Simulation summary

r²SCAN+D3(BJ) run on NbPd2(100) slab in #139, thickness t = 5.0 Å finished: computed band gap E_g = 0.00 eV